Simulation summary

| Crystal | Symmetry | Functional | Crystallographic density Dx [g/cm³] | Decomposition energy (negative if stable) [meV per atom] | Cohesive energy (E_coh) [eV atom⁻¹] |
|---|---|---|---|---|---|
| triclinic Lu(IO3)(OH)2 | P1 | r2SCAN+rVV10 | 6.04 | 31 | 4.37 |